With transition-state theory on rev-vdW-DF2//r2SCAN+rVV10, we obtain for the reaction N-H* + HfCp(OMe)3 → N-Hf(C5H5)(OMe)2* + MeOH (HfCp(OMe)3 = (cyclopentadienyl)trimethoxohafnium) on amorphous Si3N4 with 4.3 NH2 and 4.3 NH per nm² (1.16 nm² cell, gas at 10 Pa) (remark: this method missed its lab check on sticking probabilities; its edge-sharing tetrahedra may be unusually reactive; one patch of a glass that a learned potential made; the slab has a lower form) a log10 of the net rate per site in s⁻¹ at 150 °C, ignoring competing reactions of -1.3, a log10 of the net rate per site in s⁻¹ at 250 °C, ignoring competing reactions of -1.9, a log10 of the net rate per site in s⁻¹ at 350 °C, ignoring competing reactions of -2.4 and a log10 of the net rate per site in s⁻¹ at 450 °C, ignoring competing reactions of -2.8.
Calculations on the reaction O-[C8H11O2Si]* + Hf(NMe2)4 → O-Hf(NMe2)3* + [C8H11O2Si]NMe2 (Hf(NMe2)4 = tetrakis(dimethylamido)hafnium) at a full inhibitor layer of trimethoxy(phenyl)silane (bound by SiPh(OMe)3 + H* → SiC8H11O2* + CH4O; 2.1 per nm²) on amorphous SiO2 with 4.1 OH per 100 Å² of surface (in-plane cell area 1.45 nm², pressure of the gas 10 Pa) with transition-state theory on HSE06-D3(BJ)//r2SCAN+rVV10 (remark: not checked against measurements; one patch of a glass that a learned potential made; the slab has a lower form; with estimated vibrations) yield a log10 of the net rate per site in s⁻¹ at 150 °C, ignoring competing reactions of -19.2, a log10 of the net rate per site in s⁻¹ at 250 °C, ignoring competing reactions of -16.9 and a log10 of the net rate per site in s⁻¹ at 350 °C, ignoring competing reactions of -15.3.
Calculations on the reaction Hf(NO3)4 → HfN4O12* (with its ring open) at a full inhibitor layer of (dimethylamino)trimethylsilane (bound by SiMe3(NMe2) → SiC5H14N* + ½ H2; 2.0 per nm²), less one molecule per cell, on W(110) (clean surface) (in-plane cell area 1.48 nm², pressure of the gas 10 Pa) with transition-state theory on rev-vdW-DF2//r2SCAN+rVV10 (remark: not checked against measurements; an upper limit; other bonds change too; with estimated vibrations) yield a log10 of the net rate per site in s⁻¹ at 150 °C, ignoring competing reactions of 4.1, a log10 of the net rate per site in s⁻¹ at 250 °C, ignoring competing reactions of 4.0 and a log10 of the net rate per site in s⁻¹ at 350 °C, ignoring competing reactions of 4.0.
Calculations on the reaction Hf(NMe2)4 → HfC8H24N4(H)* (in which the surface's O-H bond parts, with what it took from the surface in brackets; Hf(NMe2)4 = tetrakis(dimethylamido)hafnium) at a full inhibitor layer of hexafluoroacetylacetone (enol) (bound by Hhfac + OH* → C5HO2F6* + H2O; 2.5 per nm²) on amorphous HfO2 with 6.7 OH per 100 Å² of surface (in-plane cell area 1.19 nm², pressure of the gas 10 Pa) with transition-state theory on optB88-vdW//r2SCAN+rVV10 (remark: not checked against measurements; an unconfirmed saddle; one patch of a glass that a learned potential made; other bonds change too; the product can fall back, so it assumes a further step that takes 1 s; with estimated vibrations) yield a log10 of the net rate per site in s⁻¹ at 150 °C, ignoring competing reactions of -15.9, a log10 of the net rate per site in s⁻¹ at 250 °C, ignoring competing reactions of -16.9 and a log10 of the net rate per site in s⁻¹ at 350 °C, ignoring competing reactions of -17.5.
With transition-state theory on r2SCAN+rVV10, we obtain for the reaction MoCl5 → MoCl4* + Cl* at a full inhibitor layer of CF3COOH (bound by CF3COOH → C2OF3* + O* + ½ H2; 3.9 per nm²), less one molecule per cell, on Mo(110) (clean surface) (in-plane cell area 1.54 nm², pressure of the gas 10 Pa) (remark: not checked against measurements; from a constrained structure, not a true saddle; the inhibitors move aside, over an unknown barrier; the product can fall back, so it assumes a further step that takes 1 s; with estimated vibrations) a log10 of the net rate per site in s⁻¹ at 250 °C, ignoring competing reactions of -2.3, a log10 of the net rate per site in s⁻¹ at 400 °C, ignoring competing reactions of -1.8 and a log10 of the net rate per site in s⁻¹ at 550 °C, ignoring competing reactions of -1.6.
Calculations on the reaction [C4H4N]* + Ru(tmm)(CO)3 → [C4H4N]Ru(tmm)(CO)2* + CO (Ru(tmm)(CO)3 = tricarbonyl(trimethylenemethane)ruthenium) at a full inhibitor layer of pyrrole (bound by pyrrole → C4H4N* + ½ H2; 3.9 per nm²) on TiN(100) (clean surface) (in-plane cell area 1.78 nm², pressure of the gas 10 Pa) with transition-state theory on r2SCAN+rVV10 (remark: not checked against measurements; a higher saddle may lie on the way; from a constrained structure, not a true saddle; other bonds change too; with estimated vibrations) yield a log10 of the net rate per site in s⁻¹ at 150 °C, ignoring competing reactions of -20.4, a log10 of the net rate per site in s⁻¹ at 250 °C, ignoring competing reactions of -17.0 and a log10 of the net rate per site in s⁻¹ at 350 °C, ignoring competing reactions of -14.6.
Calculations on the reaction O-H* + Hf(MeCp)2Me2 → O-Hf(MeCp)Me2* + MeCpH (Hf(MeCp)2Me2 = dimethylbis(methylcyclopentadienyl)hafnium) on amorphous Al2O3 with 7.2 OH per 100 Å² of surface (in-plane cell area 2.22 nm², pressure of the gas 10 Pa) with transition-state theory on HSE06-D3(BJ)//r2SCAN+rVV10 (remark: r2SCAN+rVV10 missed its lab check on sticking probabilities; includes a surface proton's move; one patch of a glass that a learned potential made; the slab has a lower form; with estimated vibrations) yield a log10 of the net rate per site in s⁻¹ at 150 °C, ignoring competing reactions of -0.3, a log10 of the net rate per site in s⁻¹ at 250 °C, ignoring competing reactions of -0.8, a log10 of the net rate per site in s⁻¹ at 350 °C, ignoring competing reactions of -1.2 and a log10 of the net rate per site in s⁻¹ at 450 °C, ignoring competing reactions of -1.4.
Calculations on the reaction C5H13O3Si* + H2 → C5H14O3Si + H* at a full inhibitor layer of trimethoxy(propyl)silane (bound by Si(nPr)(OMe)3 + H* → SiC5H13O2* + CH4O; 1.6 per nm²) on amorphous Ta2O5 with 4.7 OH per 100 Å² of surface (in-plane cell area 1.27 nm², pressure of the gas 10 Pa) with transition-state theory on rev-vdW-DF2//r2SCAN+rVV10 (remark: r2SCAN+rVV10 missed its lab check on layers' densities and losses; one patch of a glass that a learned potential made; the loss may only thin the layer; the slab has a lower form; with estimated vibrations) yield a log10 of the net rate per site in s⁻¹ at 150 °C, ignoring competing reactions of -23.3, a log10 of the net rate per site in s⁻¹ at 250 °C, ignoring competing reactions of -17.0, a log10 of the net rate per site in s⁻¹ at 350 °C, ignoring competing reactions of -12.8 and a log10 of the net rate per site in s⁻¹ at 450 °C, ignoring competing reactions of -10.3.
Calculations on the reaction [C4H10O3P]H* + HfI4 → [C4H10O3P]HfI3* + HI at a full inhibitor layer of butylphosphonic acid (bound by BuPO3H2 → PC4H10O3* + ½ H2; 5.7 per nm²) on Ru(0001) (clean surface) (in-plane cell area 1.57 nm², pressure of the gas 10 Pa) with transition-state theory on optB88-vdW//r2SCAN+rVV10 (remark: not checked against measurements; from a constrained structure, not a true saddle; the final products' energy is unknown; the reference layer relaxed to a lower form; with estimated vibrations) yield a log10 of the net rate per site in s⁻¹ at 150 °C, ignoring competing reactions of -42.2, a log10 of the net rate per site in s⁻¹ at 250 °C, ignoring competing reactions of -34.5 and a log10 of the net rate per site in s⁻¹ at 350 °C, ignoring competing reactions of -29.2.
With transition-state theory on r2SCAN+rVV10, we obtain for the reaction Ru(tmm)(CO)3 → Ru(CO)3* + tmm* (Ru(tmm)(CO)3 = tricarbonyl(trimethylenemethane)ruthenium) at a full inhibitor layer of CF3COOH (bound by CF3COOH → C2O2F3* + ½ H2; 6.1 per nm²) on bare Cu(111) (1.48 nm² cell, gas at 10 Pa) (remark: not checked against measurements; a surface atom is drawn up, over an unknown barrier; from a constrained structure, not a true saddle; the final products' energy is unknown; with estimated vibrations) a log10 of the net rate per site in s⁻¹ at 150 °C, ignoring competing reactions of -41.5, a log10 of the net rate per site in s⁻¹ at 250 °C, ignoring competing reactions of -33.6 and a log10 of the net rate per site in s⁻¹ at 350 °C, ignoring competing reactions of -28.3.